DFT results

We ran GGA-PBE on HfZr2TiS8 [I-42m] and found that its formation energy is -1.28 eV/atom.
We ran HSE on CdHg3Zn2S6 [P3m1] and found that its calculated smallest direct gap is 1.226 eV.